First-principles data

CaSc2Se4 (space group No. 10) by r²SCAN => Fröhlich polaron binding energy Ep (hole) 40 meV, electron Fröhlich polaron binding energy 43 meV
alpha-SnSe (space group Pnma) by r²SCAN => Fröhlich polaron binding energy Ep (hole) 11 meV, electron Fröhlich polaron binding energy 9 meV
M-LiTa3O8 by r²SCAN => Fröhlich polaron binding energy Ep (hole) 303 meV, electron Fröhlich polaron binding energy 222 meV
beta-SrCN2 by r²SCAN => Fröhlich polaron binding energy Ep (hole) 180 meV, electron Fröhlich polaron binding energy 125 meV
PtGeSe (space group Pca21) by r²SCAN => Fröhlich polaron binding energy Ep (hole) 4 meV, electron Fröhlich polaron binding energy 3 meV
Ga8As7P (space group F-43m) by r²SCAN => Fröhlich polaron binding energy Ep (hole) 6 meV, electron Fröhlich polaron binding energy 2 meV
AgZn2AlTe4 (space group No. 121) by r²SCAN => Fröhlich polaron binding energy Ep (hole) 12 meV, electron Fröhlich polaron binding energy 6 meV
Li2SrNiH6 (space group No. 12) by r²SCAN => Fröhlich polaron binding energy Ep (hole) 109 meV, electron Fröhlich polaron binding energy 118 meV